Simulation summary

| Crystal | Method | Remark | Result |
|---|---|---|---|
| single Co adatom on a 1-ML pseudomorphic Pd overlayer on Ru(0001) | transition-state theory on r2SCAN+rVV10 | not checked against measurements; the added element's arrangement is assumed; only a scale, as the barrier is under 3 kT | adatom hop rate per path along the easy diffusion direction at 25 °C 1.7e+11 s⁻¹; adatom hop rate per path along the easy diffusion direction at 100 °C 2.8e+11 s⁻¹; adatom hop rate per path along the easy diffusion direction at 250 °C 5e+11 s⁻¹; adatom hop rate per path along the easy diffusion direction at 400 °C 6.8e+11 s⁻¹ |
| individual rhodium atom adsorbed on W(110) bearing a (2×1) adlayer of oxygen in threefold-coordinated hollows at half-monolayer coverage | transition-state theory on rev-vdW-DF2 with r2SCAN+rVV10's prefactor | the same calculation in r2SCAN+rVV10 missed its lab check on barriers; the adatom is metastable, as it's lower once it enters or rearranges the surface | adatom hop rate per path along the easy diffusion direction at 25 °C 0.00033 s⁻¹; adatom hop rate per path along the easy diffusion direction at 100 °C 0.53 s⁻¹; adatom hop rate per path along the easy diffusion direction at 250 °C 2300 s⁻¹; adatom hop rate per path along the easy diffusion direction at 400 °C 240000 s⁻¹ |
| single Cl atom adsorbed on Mo(110) | transition-state theory on r2SCAN+rVV10 | this method missed its lab check on barriers | adatom hop rate per path along the easy diffusion direction at 25 °C 6.9e+08 s⁻¹; adatom hop rate per path along the easy diffusion direction at 100 °C 3.9e+09 s⁻¹; adatom hop rate per path along the easy diffusion direction at 250 °C 2.8e+10 s⁻¹; adatom hop rate per path along the easy diffusion direction at 400 °C 8.4e+10 s⁻¹ |
| Cu self-adatom on Cu(100) with 25 at.% Ti in the outermost layer | transition-state theory on RPBE with PBEsol's prefactor | not checked against measurements; the added element's arrangement is assumed | adatom hop rate per path along the easy diffusion direction at 25 °C 69000 s⁻¹; adatom hop rate per path along the easy diffusion direction at 100 °C 2.6e+06 s⁻¹; adatom hop rate per path along the easy diffusion direction at 250 °C 1.7e+08 s⁻¹; adatom hop rate per path along the easy diffusion direction at 400 °C 1.7e+09 s⁻¹ |
| a single Au adatom on Au(111) under 1.5% of biaxial compression | transition-state theory on RPBE with r2SCAN+rVV10's prefactor | not checked against measurements | adatom hop rate per path along the easy diffusion direction at 25 °C 3e+10 s⁻¹; adatom hop rate per path along the easy diffusion direction at 100 °C 6.4e+10 s⁻¹ |
| a single Mo adatom on Si(111), with one Cl on each top Si atom | transition-state theory on PBEsol with r2SCAN+rVV10's prefactor | the same calculation in r2SCAN+rVV10 missed its lab check on barriers; it has partly or wholly broken a bond of the surface; assumes that the spin changes freely along the path | adatom hop rate per path along the easy diffusion direction at 25 °C 1.7e-10 s⁻¹; adatom hop rate per path along the easy diffusion direction at 100 °C 6.3e-06 s⁻¹; adatom hop rate per path along the easy diffusion direction at 250 °C 1.0 s⁻¹; adatom hop rate per path along the easy diffusion direction at 400 °C 760 s⁻¹ |
| single Cu adatom on the Ta(110) surface whose outermost layer is one-quarter Ru | transition-state theory on r2SCAN+rVV10 | not checked against measurements; the added element's arrangement is assumed | adatom hop rate per path along the easy diffusion direction at 25 °C 10000 s⁻¹; adatom hop rate per path along the easy diffusion direction at 100 °C 460000 s⁻¹; adatom hop rate per path along the easy diffusion direction at 250 °C 3.5e+07 s⁻¹; adatom hop rate per path along the easy diffusion direction at 400 °C 3.9e+08 s⁻¹ |
| a single Au adatom on Ir(111) | transition-state theory on PBEsol with r2SCAN+rVV10's prefactor | the same calculation in r2SCAN+rVV10 missed its lab check on barriers; only a scale, as the barrier is under 3 kT | adatom hop rate per path along the easy diffusion direction at 400 °C 6.2e+10 s⁻¹ |
| lone Mo adatom on two epitaxial Ir monolayers strained to the in-plane lattice of the underlying Rh(111) | transition-state theory on PBEsol | not checked against measurements; the added element's arrangement is assumed | adatom hop rate per path along the easy diffusion direction at 25 °C 1500 s⁻¹; adatom hop rate per path along the easy diffusion direction at 100 °C 120000 s⁻¹; adatom hop rate per path along the easy diffusion direction at 250 °C 1.6e+07 s⁻¹; adatom hop rate per path along the easy diffusion direction at 400 °C 2.5e+08 s⁻¹ |
| single Ni adatom on 1 ML pseudomorphic Ni/Co(0001) | transition-state theory on r2SCAN+rVV10 with RPBE's prefactor | not checked against measurements; the added element's arrangement is assumed; only a scale, as the barrier is under 3 kT | adatom hop rate per path along the easy diffusion direction at 25 °C 1.2e+11 s⁻¹; adatom hop rate per path along the easy diffusion direction at 100 °C 2.2e+11 s⁻¹; adatom hop rate per path along the easy diffusion direction at 250 °C 4.2e+11 s⁻¹; adatom hop rate per path along the easy diffusion direction at 400 °C 6.1e+11 s⁻¹ |
| a single Bi adatom on monolayer MoS2 | transition-state theory on rev-vdW-DF2 with r2SCAN+rVV10's prefactor | the same calculation in r2SCAN+rVV10 missed its lab check on barriers; only a scale, as the barrier is under 3 kT | adatom hop rate per path along the easy diffusion direction at 25 °C 1.1e+11 s⁻¹; adatom hop rate per path along the easy diffusion direction at 100 °C 1.5e+11 s⁻¹; adatom hop rate per path along the easy diffusion direction at 250 °C 2.1e+11 s⁻¹; adatom hop rate per path along the easy diffusion direction at 400 °C 2.6e+11 s⁻¹ |
| single Ta adatom on bare Ti-terminated TiN(111) | transition-state theory on r2SCAN+rVV10 with rev-vdW-DF2's prefactor | this method missed its lab check on barriers; the program warned about an electronic state; the slab's magnetism may be an artefact | adatom hop rate per path along the easy diffusion direction at 25 °C 7.4e+07 s⁻¹; adatom hop rate per path along the easy diffusion direction at 100 °C 5.6e+08 s⁻¹; adatom hop rate per path along the easy diffusion direction at 250 °C 5.6e+09 s⁻¹; adatom hop rate per path along the easy diffusion direction at 400 °C 2e+10 s⁻¹ |